Simulation summary

formula  system  theory  remark  E_rem, lowest value among the sites found, any ligands sourced from the surface [eV]
silicon (100) surface, initially bare with p(2×2) buckled dimers, after adsorption of 3.4 × 10¹⁴ HBr molecules/cm²  removal of one surface atom as SiBr(g), 1.18 nm² cell  HSE06//r²SCAN+rVV10  not checked against measurements; an upper bound  6.17
originally bare (10-10) face of wurtzite-type ZnO after uptake of 3.0 HF molecules per square nanometer  removal of one surface atom as H2O(g), 1.34 nm² cell  rev-vdW-DF2//r²SCAN+rVV10  not checked against measurements; an upper bound  1.67
clean Al(111) surface after uptake of 3.6 Br atoms/nm²  removal of one surface atom as AlBr3(g), 0.83 nm² cell  r²SCAN+rVV10  not checked against measurements; an upper bound  1.52
TiN(100) slab, initially bare, with O surface coverage of 8.4 atoms per square nanometre  removal of one surface atom as NO(g), 0.71 nm² cell  RPBE//r²SCAN+rVV10  not checked against measurements; a rebuilt layer, which a real surface needn't reach; an upper bound; the slab may be too thin  4.10
Cl/Si0.5Ge0.5(100)-(2×1) (one Cl per dimer atom) + 6.5 O(ads) per nm²  removal of one surface atom as SiO(g), 1.23 nm² cell  r²SCAN+rVV10  not checked against measurements; a rebuilt layer, which a real surface needn't reach; an upper bound; one random arrangement of the alloy  4.00
surface formed by adsorbing HCl on bare InP(110) at an areal density of 6.1 nm⁻²  removal of one surface atom as InCl3(g), 1.47 nm² cell  rev-vdW-DF2//r²SCAN+rVV10  not checked against measurements; a rebuilt layer, which a real surface needn't reach; an upper bound  3.03
initially bare Cu(110), after adsorbing 8.4 N per nm²  removal of one surface atom as Cu(g), 0.72 nm² cell  RPBE//r²SCAN+rVV10  not checked against measurements; a rebuilt layer, which a real surface needn't reach; an upper bound  3.31
HBr/SiO2(0001) (α-quartz, 4.9 molecules nm⁻² adsorbed on the clean siloxane-bridged surface)  removal of one surface atom as H2O(g), 1.44 nm² cell  rev-vdW-DF2//r²SCAN+rVV10  not checked against measurements; a rebuilt layer, which a real surface needn't reach; an upper bound  0.86
GaAs(110) slab, initially bare, with Cl surface coverage of 1.5 atoms per square nanometre  removal of one surface atom as GaCl(g), 1.35 nm² cell  HSE06//r²SCAN+rVV10  not checked against measurements; an upper bound  2.25
initially bare Ge(100), with buckled dimers (p(2×2)), after adsorbing 9.4 F per nm²  removal of one surface atom as GeF(g), 1.28 nm² cell  HSE06//r²SCAN+rVV10  not checked against measurements; a rebuilt layer, which a real surface needn't reach; an upper bound  4.22
clean Mo(100) surface after uptake of 10.1 Cl atoms/nm²  removal of one surface atom as MoCl5(g), 0.79 nm² cell  r²SCAN+rVV10  not checked against measurements; an upper bound; r2SCAN+rVV10's magnetism here may be an artefact  9.16
clean Ru(0001) surface after uptake of 4.0 Br atoms/nm²  removal of one surface atom as RuBr3(g), 0.76 nm² cell  rev-vdW-DF2//r²SCAN+rVV10  not checked against measurements; an upper bound  9.85
hydroxylated monoclinic HfO2(-111) with 2.3 × 10¹⁴ terminal and 2.3 × 10¹⁴ bridging OH cm⁻², after adsorbing 6.1 × 10¹⁴ HCl cm⁻²  removal of one surface atom as H2O(g), 1.31 nm² cell  HSE06//r²SCAN+rVV10  not checked against measurements; an upper bound  0.72
restructured a-InGaZnO4 with OH groups after adsorption of 5.2 HCl molecules per nm²  removal of one surface atom as H2O(g), 1.16 nm² cell  HSE06//r²SCAN+rVV10  not checked against measurements; a rebuilt layer, which a real surface needn't reach; an upper bound; one patch of a glass that a learned potential made  0.60
RuAl(110) slab, initially bare, with F surface coverage of 23.9 atoms per square nanometre  removal of one surface atom as AlF3(g), 1.00 nm² cell  RPBE//r²SCAN+rVV10  not checked against measurements; a rebuilt layer, which a real surface needn't reach; an upper bound; r2SCAN+rVV10's magnetism here may be an artefact  1.67
initially bare NiAl(110), after adsorbing 4.3 O per nm²  removal of one surface atom as Ni(g), 0.92 nm² cell  rev-vdW-DF2//r²SCAN+rVV10  not checked against measurements; an upper bound  5.60
initially bare bixbyite Y2O3(111) surface after replacement of 1.5 O/nm² with Cl (2 Cl per O replaced)  removal of one surface atom as YCl3(g), 1.94 nm² cell  RPBE//r²SCAN+rVV10  not checked against measurements; an upper bound  5.74
clean Pt(111) surface after uptake of 3.7 Cl atoms/nm²  removal of one surface atom as PtCl2(g), 0.80 nm² cell  r²SCAN+rVV10  not checked against measurements; an upper bound  5.19
clean W(110) surface after uptake of 4.7 O atoms/nm²  removal of one surface atom as WO3(g), 0.85 nm² cell  rev-vdW-DF2//r²SCAN+rVV10  not checked against measurements; an upper bound  10.68
AlN(10-10) slab, initially bare, with F surface coverage of 19.4 atoms per square nanometre  removal of one surface atom as AlF3(g), 0.93 nm² cell  HSE06//r²SCAN+rVV10  not checked against measurements; a rebuilt layer, which a real surface needn't reach; an upper bound  2.46
clean Pd(110) surface after uptake of 1.2 Cl atoms/nm²  removal of one surface atom as Pd(g), 0.86 nm² cell  RPBE//r²SCAN+rVV10  not checked against measurements; an upper bound; its electronic state is in doubt; r2SCAN+rVV10's magnetism here may be an artefact  3.18
initially bare cubic TaN(100), after replacing 2.6 N per nm² by O  removal of one surface atom as TaO(g), 0.77 nm² cell  rev-vdW-DF2//r²SCAN+rVV10  not checked against measurements; a rebuilt layer, which a real surface needn't reach; an upper bound; r2SCAN+rVV10's magnetism here may be an artefact; the starting surface has a lower form  6.81
restructured a-Al2O3 with OH groups after adsorption of 7.2 HCl molecules per nm²  removal of one surface atom as AlCl3(g), 1.11 nm² cell  HSE06//r²SCAN+rVV10  not checked against measurements; a rebuilt layer, which a real surface needn't reach; an upper bound; one patch of a glass that a learned potential made  1.72